At the r²SCAN level, monoclinic Cu4Pt3 [C2/m] shows a minimum interatomic distance of 2.548 Å. At the HSE06 level, monoclinic Sc2YN3 [P21/m] shows a minimum interatomic distance of 2.208 Å. At the r²SCAN level, monoclinic CoRaN3 [C2/m] shows a minimum interatomic distance of 1.170 Å. At the HSE06 level, monoclinic LaO2 [C2/m] shows a minimum interatomic distance of 1.458 Å. At the PBEsol level, monoclinic ScBaTe3 [C2/m] shows a minimum interatomic distance of 2.768 Å. According to PBEsol, SnSiTe3 [C2/m] has a minimum interatomic distance of 2.517 Å. According to r²SCAN, monoclinic In3P2As [Cc] has a minimum interatomic distance of 2.556 Å. At the r²SCAN level, monoclinic Sn2In3Ag2 [C2/m] shows a minimum interatomic distance of 2.841 Å. According to HSE06, monoclinic InAgSTe [Cc] has a minimum interatomic distance of 2.500 Å. According to r²SCAN, monoclinic BiAuO2 [P21/m] has a minimum interatomic distance of 2.021 Å. At the HSE06 level, monoclinic ordered ZnS0.4Se0.2Te0.4 [Cm] shows a minimum interatomic distance of 2.341 Å. According to r²SCAN, Ti4CuSi4 [C2/m] has a minimum interatomic distance of 2.297 Å.